Simulation summary

crystal  space group  system  theory  remark  result
amorphous In-Ga oxide (In:Ga = 1:1)  -  O atom (neighbours Ga at 1.84 Å (which has 4 O), In at 2.02 Å (4 O), In at 2.25 Å (5 O)), defect-free, quenched sample 4, 1 eV broadening, energy scale calibrated to ZnO's measured peak  r2SCAN with a full core hole  not checked against measurements; a learned potential made the glass  peak cross-section of the O K-edge absorption (1st of 4 peaks) 0.97 Mb; peak cross-section of the O K-edge absorption (2nd of 4 peaks) 0.78 Mb; peak cross-section of the O K-edge absorption (3rd of 4 peaks) 0.52 Mb; peak cross-section of the O K-edge absorption (4th of 4 peaks) 0.48 Mb
pristine α-Al<sub>2</sub>O<sub>3</sub>(0001)  -  Si atom (bonded to H and 3 Cl, and to O of the surface) of intact adsorbed SiHCl3, areal coverage of 0.73 per square nanometer  r2SCAN ΔSCF on r2SCAN+rVV10 geometries  not checked against measurements; at best metastable, as a reacted form is lower; a bond of the surface opens  core-level Si 2p3/2 binding-energy shift (relative to Si bonded to H and 3 Cl in gaseous SiHCl3) -0.76 eV; initial-state part of the Si 2p3/2 shift (relative to Si bonded to H and 3 Cl in gaseous SiHCl3) 0.44 eV; final-state (screening) part of the Si 2p3/2 shift (relative to Si bonded to H and 3 Cl in gaseous SiHCl3) -1.20 eV
clean Ir(111)  -  O atom (bonded to C, and to 2 Ir of the surface) of intact adsorbed HCHO, areal coverage of 0.98 per square nanometer  r2SCAN ΔSCF on r2SCAN+rVV10 geometries  not checked against measurements; at best metastable, as a reacted form is lower  core-level O 1s binding-energy shift (relative to O bonded to C in gaseous HCHO, after adding the adsorbate-free surface's work function) -3.38 eV; initial-state part of the O 1s shift (relative to O bonded to C in gaseous HCHO, after adding the adsorbate-free surface's work function) 1.87 eV; final-state (screening) part of the O 1s shift (relative to O bonded to C in gaseous HCHO, after adding the adsorbate-free surface's work function) -5.25 eV
ruthenium aluminide (RuAl)  Pm-3m  Pt substituting for Al at the (112) antiphase boundary, fault vector 1/2[11-1], slid laterally off the ideal configuration  PBEsol on r2SCAN geometries  not checked against measurements; may be too low, as whole planes slid  segregation energy (on the site nearest the fault plane, negative if bound) -1.040 eV
a-InGaZnO<sub>4</sub> at a low density of 4.75 g/cm³  -  O atom (bonded to 1 In, 1 Ga and 1 Zn at 1.81 to 2.16 Å), pristine, quenched model 5  LAK on r2SCAN geometries  such values missed their lab check; a learned potential made the glass; the sign means little, as η is near 1  quadrupole coupling C_Q of ¹⁷O -3.44 MHz
Sn-doped Si<sub>3</sub>Ge (P-4m2, 3.12% of Ge sites substituted, 3.8×10²⁰ cm⁻³)  -  ordered alloy phase, periodic dopants in the neutral charge state, lattice vectors of the r2SCAN-relaxed undoped host  r²SCAN  not checked against measurements  mean linear lattice strain if the cell were freed 0.126 %; lattice strain along c if the cell were freed 0.132 %; lattice strain perpendicular to c if the cell were freed 0.124 %; linear lattice strain per dopant density 3.36 Å³; computed change in the band gap from the dopants' lattice strain alone 0.008 eV
Y-Ta co-doped m-ZrO<sub>2</sub> (P21/c), 12.5 cat% Y and 12.5 cat% Ta  -  fully relaxed, single Zr<sub>24</sub>Y<sub>4</sub>Ta<sub>4</sub>O<sub>64</sub> SQS  r2SCAN+rVV10  -  mean static permittivity (at fixed strain) 20.4; lowest principal static permittivity (at fixed strain) 16.3; middle principal static permittivity (at fixed strain) 21.6; highest principal static permittivity (at fixed strain) 23.4
clean Ru(0001)  -  reaction BH3 → BH2* + H* (dissociative adsorption), 1.01 nm² supercell  r2SCAN+rVV10  -  Bader charge of the reacting B atom at the transition state 0.81 e; Bader charge of the reacting H atom at the transition state -0.15 e
clean Cu(111)  -  reaction HfCl4 → HfCl3* + Cl* at a full inhibitor layer of hexafluoroacetylacetone (enol) (bound by Hhfac → C5HO2F6* + ½ H2; 2.7 per nm²), 1.48 nm² slab cell, gas phase at 10 Pa  transition-state theory on optB88-vdW//r2SCAN+rVV10  not checked against measurements; from a constrained structure, not a true saddle; the inhibitors move aside, over an unknown barrier; the product can fall back, so it assumes a further step that takes 1 s; the top may be a constrained point on the way into the layer; with estimated vibrations  log10 of the net rate per site in s⁻¹, ignoring competing reactions (150 °C) -6.1; log10 of the net rate per site in s⁻¹, ignoring competing reactions (250 °C) -4.7; log10 of the net rate per site in s⁻¹, ignoring competing reactions (350 °C) -3.7
MoP  P-6m2  free-standing 1.12 nm thick (10-10) film, 8 atomic layers, unlike faces with the top one P-terminated, with 9.7 Cl atoms/nm² adsorbed in an ordered layer on the top face, 300 K, current along [1-210]  r²SCAN  not checked against measurements; the adsorbed atoms are so close that they probably repel and overlap  ballistic conductance per width (Fermi level shifted by -0.2 eV) 8.38 G₀/nm; ballistic conductance per width (Fermi level shifted by -0.1 eV) 7.79 G₀/nm; ballistic conductance per width (Fermi level shifted by +0.1 eV) 7.60 G₀/nm; ballistic conductance per width (Fermi level shifted by +0.2 eV) 7.77 G₀/nm
the gas-phase dissociative ionization e⁻ + CdH → Cd + H⁺ + 2 e⁻  -  -  r2SCAN-D4//ωB97X-D3(BJ)  not checked against measurements  thermochemical threshold energy at 0 K 14.52 eV
4H-SiC(0001) with 1 ML of OH atop Si, after OH-to-Cl exchange at 1.0 sites per nm²  -  removal of one surface atom as SiCl(g), 0.98 nm² supercell  RPBE//r2SCAN+rVV10  not checked against measurements; an upper bound; on the hexagonally stacked one of this polytype's two terraces; the starting surface has a lower form  removal energy (at the easiest site found, with any ligands taken from the surface) 7.78 eV
single hydrogen atom at an oxygen vacancy site in amorphous In-Ga-Zn oxide, cation ratio In:Ga:Zn = 1:1:2  -  site mean, E<sub>F</sub> set to the CBM, μ values = ½E(O<sub>2</sub>) and ½E(H<sub>2</sub>)  HSE06 (relaxed in HSE06)  a learned potential made the glass; not checked against measurements  formation energy (charge +1) 3.23 eV
α-quartz silica  -  defect pair of a substitutional fluorine impurity at the oxygen site and a substitutional phosphorus impurity at the silicon site (F<sub>O</sub>–P<sub>Si</sub>), defect charge of 0  r²SCAN  -  Bader charge of Si (one atom 3.3 Å from the defect's centre) 3.22 e; Bader charge of O (one atom 3.5 Å from the defect's centre) -1.61 e; Bader charge of O (one atom 3.6 Å from the defect's centre) -1.61 e; Bader charge of O (one atom 3.8 Å from the defect's centre) -1.62 e; Bader charge of O (one atom 3.9 Å from the defect's centre) -1.61 e; Bader charge of O (mean over 2 atoms 4.0 Å from the defect's centre) -1.62 e
rearranged form of bare monoclinic HfO2(001)  -  recoil ejection of O from the surface, kick along the outward normal to the O atom, which has 2 O-Hf bonds to the surface and is outermost, 1.06 nm² cell at 0 K  r²SCAN  -  mean length of its O-Hf bonds to the surface (before the kick) 1.94 Å; Bader charge of the kicked O (before the kick) -1.20 e; mean Bader charge of the Hf bonded to it (before the kick) 2.55 e
Si(111), with one OH on each top Si atom  -  reaction O-H* + SiMe3(NMe2) → O-SiMe3* + HNMe2 (first ligand exchange), 1.15 nm² supercell  r2SCAN+rVV10  -  zero-point correction to the activation barrier (from the adsorbed state) 0.05 eV; zero-point correction to the transition-state energy (relative to the separated reactants) 0.04 eV; zero-point correction to the adsorption energy before reaction 0.00 eV; zero-point correction to the reaction energy (from the separated reactants to the separated products) 0.06 eV